DFT results

Calculations on gaseous Ru(CO)3(OH2) (name: aquatricarbonylruthenium) with PBE0-D3(BJ)//ωB97X-D3(BJ) (remark: not checked against measurements) yield an ionization energy without geometry relaxation of 7.72 eV, a first adiabatic ionization energy of 6.88 eV, an E(neutral) − E(anion) with both at the neutral equilibrium geometry of 0.65 eV, an adiabatic electron affinity EA_ad (anion fragments into a weakly bound complex) of 1.27 eV and an anion vertical detachment energy (anion consists of loosely bound fragments) of 2.47 eV.